Calculated properties

We ran DFT (LDA) on ScRuGe (space group P-62m) and found that its energy of formation is -0.84 eV per atom. We ran SevenNet-l3i5 (machine-learned potential) on SiTiN2 (space group R-3m) and found that its energy of formation is -1.06 eV per atom.